crystal; system; theory; remark; result
amorphous silicon oxycarbide with 9% C and no H (modelled as Si42C10O64); one Cl2 molecule, at one cell's bottleneck, in a ring of 10 Si, 1 C and 9 O atoms, centred 2.39 Å from the nearest atom of the undisturbed glass, closest contact Cl to O 2.62 Å, at the transition state; r2SCAN+rVV10; "the glass is a bond-switching model; for the intact gas, which may also react with the glass"; "highest harmonic normal-mode frequency of the gas species with the glass network fixed 540 1/cm; ω_harm of the guest (2nd highest mode, fixed host) 270 1/cm; 3rd highest harmonic normal-mode frequency of the gas species with the glass network fixed 160 1/cm; rigid-host harmonic frequency ω of guest mode 4 (in descending order of frequency) 140 1/cm; rigid-host harmonic frequency ω of guest mode 5 (in descending order of frequency) 50 1/cm"
amorphous SiO2; one CH4 molecule, at one cell's bottleneck, in a ring of 9 Si and 9 O atoms, centred 2.59 Å from the nearest atom of the undisturbed glass, closest contact H to O 2.31 Å, at the transition state; r2SCAN+rVV10; a learned potential made the glass; "rigid-host harmonic frequency ω of guest mode 13 (in descending order of frequency) 220 1/cm; rigid-host harmonic frequency ω of guest mode 14 (in descending order of frequency) 130 1/cm"
OSG network (SiCOH) of composition Si₂₂C₂₂O₃₃H₆₆ with as many CH3 groups as silicon atoms; one H2 molecule, guest at the transition state in a single cell's bottleneck, centred 2.02 Å from the closest atom of the undisturbed network, shortest nonbonded contact H···H = 2.34 Å; r2SCAN+rVV10; the glass is a bond-switching model; "highest harmonic normal-mode frequency of the gas species with the glass network fixed 4400 1/cm; ω_harm of the guest (2nd highest mode, fixed host) 440 1/cm; 3rd highest harmonic normal-mode frequency of the gas species with the glass network fixed 330 1/cm; rigid-host harmonic frequency ω of guest mode 4 (in descending order of frequency) 270 1/cm; rigid-host harmonic frequency ω of guest mode 5 (in descending order of frequency) 220 1/cm"
amorphous Si3N4; one Ne atom, at one cell's bottleneck, in a ring of 5 Si and 5 N atoms, centred 1.18 Å from the nearest atom of the undisturbed glass, closest contact Ne to N 2.20 Å, at the transition state; r2SCAN+rVV10; "a learned potential made the glass; bonds of the glass change"; "highest harmonic normal-mode frequency of the gas species with the glass network fixed 470 1/cm; ω_harm of the guest (2nd highest mode, fixed host) 360 1/cm"
SiN:H (amorphous, H content 20 at.%, model Si₄₄N₆₂H₂₆); one Ar atom, saddle point at one simulation cell's bottleneck, Si9N9 ring, centered 1.69 Å from the closest atom of the pristine glass, closest contact Ar···H = 2.23 Å; r2SCAN+rVV10; the glass is a bond-switching model; "highest harmonic normal-mode frequency of the gas species with the glass network fixed 260 1/cm; ω_harm of the guest (2nd highest mode, fixed host) 190 1/cm"
Si₄₀C₄₄H₆₀ model of a-SiC:H at 42 at% H; one Xe atom, saddle point at one simulation cell's bottleneck, Si10C10 ring, centered 1.31 Å from the closest atom of the pristine glass, closest contact Xe···H = 2.27 Å; r2SCAN+rVV10; the glass is a bond-switching model; "highest harmonic normal-mode frequency of the gas species with the glass network fixed 160 1/cm; ω_harm of the guest (2nd highest mode, fixed host) 100 1/cm"
hydrogenated amorphous silicon carbonitride (a-SiCN:H, 21 at.% H, Si₄₆N₃₂C₂₆H₂₈ cell); one CH4 molecule, bottleneck in one amorphous cell, ringed by 10 Si, 4 C and 6 N atoms, centred 1.18 Å from the closest atom of the unperturbed matrix, shortest contact d(H–H) = 1.65 Å, at the TS; r2SCAN+rVV10; "the glass is a bond-switching model; for the intact gas, which may also react with the glass"; "highest harmonic normal-mode frequency of the gas species with the glass network fixed 3300 1/cm; ω_harm of the guest (2nd highest mode, fixed host) 3250 1/cm; 3rd highest harmonic normal-mode frequency of the gas species with the glass network fixed 3150 1/cm; rigid-host harmonic frequency ω of guest mode 4 (in descending order of frequency) 3040 1/cm; rigid-host harmonic frequency ω of guest mode 5 (in descending order of frequency) 1560 1/cm; rigid-host harmonic frequency ω of guest mode 6 (in descending order of frequency) 1540 1/cm"
PSG with a 1:8 P:Si atomic ratio (modeled as Si₃₂P₄O₇₄); one CO2 molecule, lowest-energy interstitial site of one cell, centre 2.98 Å from the nearest pristine host atom, shortest contact with the host C···O 2.97 Å, static configuration; r2SCAN+rVV10; the glass is a bond-switching model; "rigid-host harmonic frequency ω of guest mode 7 (in descending order of frequency) 70 1/cm; rigid-host harmonic frequency ω of guest mode 8 (in descending order of frequency) 60 1/cm; rigid-host harmonic frequency ω of guest mode 9 (in descending order of frequency) 40 1/cm"
porous OSG (SiCOH) with CH3/Si = 2/3 (Si₂₇C₁₈O₄₅H₅₄ cell); one CH4 molecule, at rest in the deepest energy well of a single cell, centered 2.91 Å from the closest atom of the undisturbed matrix, with a closest H–H contact of 2.51 Å; r2SCAN+rVV10; the glass is a bond-switching model; "highest harmonic normal-mode frequency of the gas species with the glass network fixed 3130 1/cm; ω_harm of the guest (2nd highest mode, fixed host) 3130 1/cm; 3rd highest harmonic normal-mode frequency of the gas species with the glass network fixed 3130 1/cm; rigid-host harmonic frequency ω of guest mode 4 (in descending order of frequency) 3010 1/cm; rigid-host harmonic frequency ω of guest mode 5 (in descending order of frequency) 1550 1/cm; rigid-host harmonic frequency ω of guest mode 6 (in descending order of frequency) 1540 1/cm"
amorphous Si4O5N2; one Ar atom, at one cell's bottleneck, in a ring of 6 Si, 1 N and 5 O atoms, centred 1.97 Å from the nearest atom of the undisturbed glass, closest contact Ar to O 2.54 Å, at the transition state; r2SCAN+rVV10; a learned potential made the glass; "highest harmonic normal-mode frequency of the gas species with the glass network fixed 300 1/cm; ω_harm of the guest (2nd highest mode, fixed host) 220 1/cm"
amorphous SiOCN containing 11 atomic percent hydrogen (modeled as Si₄₀O₄₀N₁₈C₁₀H₁₄); one NO molecule, lowest-energy interstitial site of one cell, centre 2.69 Å from the nearest pristine host atom, shortest contact with the host N···H 2.44 Å, static configuration; r2SCAN+rVV10; "the glass is a bond-switching model; the search can miss sites where the gas takes an electron or reacts"; "highest harmonic normal-mode frequency of the gas species with the glass network fixed 1980 1/cm; ω_harm of the guest (2nd highest mode, fixed host) 140 1/cm; 3rd highest harmonic normal-mode frequency of the gas species with the glass network fixed 90 1/cm; rigid-host harmonic frequency ω of guest mode 4 (in descending order of frequency) 80 1/cm; rigid-host harmonic frequency ω of guest mode 5 (in descending order of frequency) 50 1/cm"
fluorosilicate glass (SiOF) with 7% F (modelled as Si36F8O68); one N2 molecule, at one cell's lowest site, centred 3.11 Å from the nearest atom of the undisturbed glass, closest contact N to F 3.07 Å, at rest; r2SCAN+rVV10; the glass is a bond-switching model; "highest harmonic normal-mode frequency of the gas species with the glass network fixed 2490 1/cm; ω_harm of the guest (2nd highest mode, fixed host) 120 1/cm; 3rd highest harmonic normal-mode frequency of the gas species with the glass network fixed 100 1/cm; rigid-host harmonic frequency ω of guest mode 4 (in descending order of frequency) 80 1/cm; rigid-host harmonic frequency ω of guest mode 5 (in descending order of frequency) 60 1/cm; rigid-host harmonic frequency ω of guest mode 6 (in descending order of frequency) 40 1/cm"
hydrogenated amorphous silicon carbonitride (a-SiCN:H, 39 at.% H, Si₃₆N₂₂C₂₈H₅₄ cell); one Kr atom, lowest-energy interstitial site of one cell, centre 2.82 Å from the nearest pristine host atom, shortest contact with the host Kr···H 2.85 Å, static configuration; r2SCAN+rVV10; the glass is a bond-switching model; "highest harmonic normal-mode frequency of the gas species with the glass network fixed 60 1/cm; ω_harm of the guest (2nd highest mode, fixed host) 20 1/cm; 3rd highest harmonic normal-mode frequency of the gas species with the glass network fixed 20 1/cm"
hydrogenated amorphous carbon (a-C:H) with 36% H (modelled as C96H54); one CH4 molecule, at one cell's bottleneck, centred 1.8 Å from the nearest atom of the undisturbed glass, closest contact H to H 1.66 Å, at the transition state; r2SCAN+rVV10; "the glass is a bond-switching model; a lower path may be missing"; "rigid-host harmonic frequency ω of guest mode 13 (in descending order of frequency) 360 1/cm; rigid-host harmonic frequency ω of guest mode 14 (in descending order of frequency) 240 1/cm"
a-Ta₂O₅; one N2 molecule, saddle-point configuration at one amorphous cell's Ta6O6 ring bottleneck, nearest atom 1.48 Å from the center in the gas-free matrix, minimum penetrant–matrix distance N–O 2.38 Å; r2SCAN+rVV10; "a learned potential made the glass; bonds of the glass change; a lower path may be missing"; "highest harmonic normal-mode frequency of the gas species with the glass network fixed 2380 1/cm; ω_harm of the guest (2nd highest mode, fixed host) 360 1/cm; 3rd highest harmonic normal-mode frequency of the gas species with the glass network fixed 300 1/cm; rigid-host harmonic frequency ω of guest mode 4 (in descending order of frequency) 270 1/cm; rigid-host harmonic frequency ω of guest mode 5 (in descending order of frequency) 250 1/cm"
borophosphosilicate glass (BPSG) with 3 B and 2 P atoms per 14 Si atoms (Si₂₈B₆P₄O₇₅ cell); one N2 molecule, at the limiting constriction of one cell, ringed by 4 Si, 1 B, 2 P and 7 O atoms, centre 1.9 Å from the nearest atom of the unperturbed matrix, nearest contact N–O at 2.45 Å, in the transition state; r2SCAN+rVV10; the glass is a bond-switching model; "highest harmonic normal-mode frequency of the gas species with the glass network fixed 2470 1/cm; ω_harm of the guest (2nd highest mode, fixed host) 310 1/cm; 3rd highest harmonic normal-mode frequency of the gas species with the glass network fixed 290 1/cm; rigid-host harmonic frequency ω of guest mode 4 (in descending order of frequency) 240 1/cm; rigid-host harmonic frequency ω of guest mode 5 (in descending order of frequency) 210 1/cm"